DFT results

LiZn<sub>4</sub>Ga (P2<sub>1</sub>/m, #11) by r2SCAN+rVV10 -> volume 14.1 Å³/atom
Li<sub>3</sub>B<sub>13</sub>N<sub>13</sub> (Pm, #6), (201) facet by r2SCAN+rVV10 -> surface energy 0.34 J/m2
NaYIr<sub>4</sub>Si<sub>4</sub> (P4/mmm, #123) by r²SCAN -> density 10.05 g/cm³, energy above competing phases 13 meV/atom, cohesive energy 6.15 eV/atom, states at Fermi level 0.29 per eV per atom
SrSmInSeS<sub>3</sub> (Pnma, #62) by r2SCAN+rVV10 -> volume 29.2 Å³/atom